DFT (r2SCAN) gives a H interstitial paired with substitutional Hf on the Y site (H_i–Hf_Y) in C-type Y2O3 (charge 0, on the Y site with 6 O at 2.28 Å) an Y Bader charge (one atom, 3.4 Å from the defect center) of 2.20 e, an O Bader charge (one atom, 3.6 Å from the defect center) of -1.44 e, an O Bader charge (one atom, 3.8 Å from the defect center) of -1.45 e, an O Bader charge (one atom, 4.1 Å from the defect center) of -1.45 e, an O Bader charge (one atom, 4.2 Å from the defect center) of -1.44 e and an Y Bader charge (one atom, 4.4 Å from the defect center) of 2.20 e.